First-principles data

crystal; case; theory; remark; C_Q (e²qQ/h) of ¹⁷O [MHz]
low-density non-crystalline InGaZnO4 (mass density 5.24 g/cm³); "O atom (bonded to 2 Ga and 1 Zn; 2.35 Å from the defect) at an O vacancy holding two H (charge +2; as one H on metal and a hydroxyl; the missing O was bonded to 2 In and 1 Ga; nearest metals Ga at 1.8 Å, In at 2.3 Å, In at 2.4 Å, Ga at 3.2 Å and In at 3.4 Å)"; HSE06 on r2SCAN geometries; "such values missed their lab check; a learned potential made the glass"; 5.25